Calculated properties

In3P2As [P3m1] (ε_biax = +1.5% in the (0001) plane) was studied in PET-OMat-S+D3(BJ) (machine-learned potential), where its energy relative to the unstrained cell equals 4.438 meV/atom and its mean in-plane stress, positive in tension equals 1.789 GPa.

Within GFN1-xTB (tight binding), W4S3Se5 [P3m1] (ε_biax = +2% in the (0001) plane) is found to have an energy relative to the unstrained cell of 9.422 meV/atom and a mean in-plane stress, positive in tension of 4.030 GPa.

Within PBEsol, an atomically thin sheet of GaInS2 (+1% in-plane biaxial strain) is found to have an energy relative to the unstrained cell of 1.336 meV/atom and a mean in-plane stress, positive in tension of 0.895 N/m.

Within PET-MAD-S 1.6 (machine-learned potential), AlNi [R-3m] (+1.5% biaxial strain in the (0001) plane) is found to have an energy relative to the unstrained cell of 3.962 meV/atom and a mean in-plane stress, positive in tension of 3.330 GPa.